Simulation summary

[r2SCAN+SOC] Sn3InPd4Ba2 in P-4m2, no. 115: density of states within about 0.4 eV of the Fermi level = 0.569 states/eV per atom
[r2SCAN+SOC] Ba3Pd2Zn4 in C2/m, (001) surface, 8.8 Å film: work function = 2.67 eV
[HSE] SnMgSb in P1, no. 1, neutral magnesium antisite on the tin site (site 2 of 2), 24-atom cell: calculated gap between filled and empty levels = 0.000 eV
[HSE] Rh3CaGe2 in P6/mmm, no. 191: shear modulus (Hill average) = 83.05 GPa, Young's modulus (Hill average) = 210.8 GPa, elastic constant C11 = 232.6 GPa, elastic constant C12 = 73.01 GPa, elastic constant C13 = 116.9 GPa, elastic constant C33 = 334.0 GPa
[HSE] SnLa2SrO6 in R-3, no. 148, potassium dopant on a strontium site, 1 in 4 (remark: doubtful: it includes the strain energy of another functional's geometry): substitution energy = 5.62 eV
[r²SCAN] Pd10Mn(001) slab in C2/m, no. 12, 5.9 Å film: net moment = 0.64 μB/atom
[GGA-PBEsol] AlIrO4 in Cmmm, no. 65: bulk modulus = 241 GPa
[r²SCAN] Gd7O12 in R-3, no. 148, sulfur dopant on an oxygen site (3-fold site), 1 in 24: net spin moment of the cell = 98 μB, largest spin moment on one atom = 6.920 μB